PBEsol predicts that monoclinic In4SiO8 in No. 12 (P = 1.5 GPa) has a mean atomic volume of 13 A^3/atom.